crystal  space group  method  net magnetic moment [μB per atom]
Pt4PaCa  I4mm  r²SCAN  0.00
Mo3Ti3Ge2  R32  r2SCAN+rVV10  0.12
CaSiF6  R-3  r²SCAN  0.00
LaCaSrH7  P3m1  r²SCAN  0.00
Ba2SbTe2F3  P3m1  r2SCAN+rVV10  0.00
Tl2IBr  Cmcm  r2SCAN+rVV10  0.00
Y2MgGa2  P4/mbm  GGA-PBE  0.00
RbTiO3H  Ama2  r²SCAN  0.00